1. Zr2IClBr4 in Amm2: SCAN+rVV10 (remark: doubtful: the cells may differ in a second way, such as a distortion that only some of them made, so their differences needn't come from the stated change) energy of mixing ΔE_mix (reference states: ZrIBr2 and ZrClBr2, both in space group Cmcm) -2.005 meV per atom